{"compound": "a-InGaZnO4 (low density, 5.53 g/cc)", "system": "Zn atom (bonded to 4 O at 1.90 to 2.10 Å), quenched structure 8, no defects", "method": "LAK on r2SCAN geometries", "remark": "such values missed their lab check; a learned potential made the glass", "⁶⁷Zn quadrupolar coupling constant C_Q [MHz]": 25.3}